Compound  Symmetry  System  Theory  Remark  Result  experiment
In6AlSb7  #119  Ga incorporated on the In sublattice (Ga_{In}) (site 1 of 3), 1 in 12  vdW-DF-C09  doubtful: it includes the strain energy of another functional's geometry  ΔE_sub -0.1 eV  -
Ti6Cu5Al  P4mm  neutral Cu vacancy (site 1 of 5), 48-atom cell, from the pure elements  GGA-PBEsol  -  defect formation energy 1.3 eV  -
CuAl3  P-3m1  Si substituting for Al (site 3 of 7), 2.08% Si  HSE  doubtful: differences from other cells or methods may come from unequal k-meshes, smearings or other settings  electronic density of states near the Fermi level (within about 0.4 eV) 0.302 states/eV per atom  -
Cs4OBr2  #139  -  r²SCAN  -  atomic volume 44 A^3/atom  -
C40 chromium disilicide  #180  Bi incorporated on the Si sublattice (Bi_{Si}), 1 in 18  DD-r²SCANH  -  calculated widest gap in the density of states around EF 0.201 eV; cell spin magnetic moment 1 μ_B; largest local magnetic moment (spin contribution) 0.401 μ_B  undoped CrSi2 (P6222): band gap = 0.34 eV (300 K, bulk sample)
InAl2NAs2  Cm  (010) surface, 5.6 Å film  GGA-PBEsol  -  CBM depth below vacuum 4.5 eV  -
TaMn  Pm-3m  -  r²SCAN  -  calculated band-gap energy 0.0 eV  -
Zn6S5Se  C2  neutral S vacancy (site 3 of 3), 36-atom cell, from the pure elements  PET-OMat-S (machine-learned potential)  -  defect formation energy 3.5 eV  -
pseudobrookite-type magnesium dititanate  -  Ge incorporated on the Mg sublattice (Ge_{Mg}), 1 in 6  HISS  -  calculated widest gap in the density of states around EF 3.389 eV; calculated HOMO-LUMO gap 1.847 eV  undoped MgTi2O5 (Cmcm): band gap = 3.6 eV (298 K)
MgCdZnTe3(010) surface  #44  11.2 Å film  r²SCAN  -  surface energy σ 0.3 J/m²  -
Y2ScGa9  #123  neutral vacant Ga site (Va_{Ga}) (site 1 of 4), 24-atom cell  HISS  -  electronic density of states near the Fermi level (within about 0.4 eV) 0.311 states/eV per atom  -
RhTe6Cl3  R-3c  S substituting for Cl, 1 in 12  rVV10  doubtful  cell spin magnetic moment 0.116 μ_B; largest local magnetic moment (spin contribution) 0.017 μ_B  -
La2GeI2  #166  -  HISS  -  average electron effective mass 0.41 mₑ  -
Hf2Se3(010) surface  #11  7.3 Å film  HSE  -  calculated band-gap energy 0.0 eV  -
CaV2O5  #11  Br incorporated on the O sublattice (Br_{O}) (next to 3 V), 1 in 20  r²SCAN+D3(BJ)-ATM  -  cell spin magnetic moment 1 μ_B; largest local magnetic moment (spin contribution) 1.355 μ_B  -
BaPd6Sb4  P-6m2  -  LDA  -  electronic density of states near the Fermi level (within about 0.4 eV) 0.500 states/eV per atom  -
ZrFe4Si2(001) surface  #136  9.2 Å film  GGA-PBEsol  -  electronic density of states near the Fermi level (within about 0.2 eV) 0.951 states/eV per atom; spin polarization near the Fermi level -2.92 %; largest local magnetic moment (spin contribution) 2.121 μ_B  -
CuH  P63mc  (11-20) surface, 8.5 Å film  GGA-PBEsol  -  calculated band-gap energy 0.7 eV  -
dihafnium silicide  -  (100) slab, about 10 Å thick  vdW-DF-cx  -  electronic density of states near the Fermi level (within about 0.2 eV) 0.666 states/eV per atom  -
PuRu2Si2  #139  -  OFR2  -  electronic density of states near the Fermi level (within about 0.4 eV) 1.417 states/eV per atom; spin polarization near the Fermi level 61.19 %; largest local magnetic moment (spin contribution) 4.950 μ_B  -
Cs2Bi2O5  #1  -  MS0  doubtful: it includes the strain energy of another functional's geometry  ΔEf -1.3 eV/atom  -
Pd12AgSn3  P4/mmm  Cd substituting for Sn (site 1 of 2), 1 in 6  optPBE-vdW  doubtful: it includes the strain energy of another functional's geometry  ΔE_sub 0.8 eV  -
ordered TlBr0.8I0.2(100) surface  #12  20.3 Å film  HSE  -  surface energy σ 0.1 J/m²  -
Zr6Ga2Al  #189  -  HSEsol  -  calculated band-gap energy 0.0 eV  -